A (100)-oriented surface of Rh3Pd (space group I4/mmm) (d_slab = 5.7 Å) was studied in r²SCAN, where its surface formation energy equals 2.30 J m-2.
A (010)-oriented surface of Pb5S3Te2 (space group R-3m) (d_slab = 6.5 Å) was studied in LDA (remark: doubtful: it includes the strain energy of another functional's geometry), where its surface formation energy equals 0.61 J m-2.
The (100) surface of LaNi2Si2 (space group P4/nmm) (8.1 Å film) was studied in MS1 (remark: doubtful: it includes the strain energy of another functional's geometry), where its surface formation energy equals 1.40 J m-2.
Within MS0, a (11-20)-oriented surface of KTlAu2Te2 (space group P-3m1) (d_slab = 7.0 Å) (remark: doubtful: it includes the strain energy of another functional's geometry) is found to have a surface formation energy of 0.27 J m-2.
A (11-20)-oriented surface of Co4Cu3 (space group R-3m) (d_slab = 4.9 Å) was studied in GGA-PBEsol, where its surface formation energy equals 2.49 J m-2.
Within HSE, a (11-20)-oriented surface of TaNb2VN4 (space group P-6m2) (d_slab = 4.3 Å) (remark: doubtful: it includes the strain energy of another functional's geometry) is found to have a surface formation energy of 3.35 J m-2.
The (010) surface of Ba2SeTe (space group Pmmn) (16.9 Å film) was studied in LDA (remark: doubtful: it includes the strain energy of another functional's geometry), where its surface formation energy equals 0.35 J m-2.
Within GGA-PBEsol, a (110)-oriented surface of MgTm (space group Pm-3m) (d_slab = 5.4 Å) is found to have a surface formation energy of 0.79 J m-2.
Within PET-OMAD-S (machine-learned potential), a (110)-oriented surface of V9Mo2 (space group C2/m) (d_slab = 11.9 Å) is found to have a surface formation energy of 2.83 J m-2.
Within HISS, a (100)-oriented surface of Li2PtF6 (space group P4_2/mnm) (d_slab = 9.3 Å) (remark: doubtful: it includes the strain energy of another functional's geometry) is found to have a surface formation energy of 1.28 J m-2.
Within HSE, a (10-11)-oriented surface of Mn3Ge (space group P6_3/mmc) (d_slab = 12.0 Å) (remark: doubtful: it includes the strain energy of another functional's geometry) is found to have a surface formation energy of 1.11 J m-2.
A (10-10)-oriented surface of La3Pd2CuAl3 (space group P-62m) (d_slab = 18.8 Å) was studied in r2SCAN+SOC (remark: doubtful: it includes the strain energy of another functional's geometry), where its surface formation energy equals 1.15 J m-2.